orthorhombic Zr3Sr5F22 (space group P2_12_12, no. 18) / HSE / calculated band gap Eg 7.83 eV
tetragonal NiSr2NaCl3 (space group P4/mmm, no. 123) / r2SCAN+rVV10 / calculated band gap Eg 0.90 eV
orthorhombic Y3Si4 (space group Cmcm, no. 63), (010)-oriented surface / r2SCAN+rVV10 / E_surf 1.17 J m⁻²
cubic PtRhAs (space group Fm-3m, no. 225) / r2SCAN+rVV10 / calculated band gap Eg 0.00 eV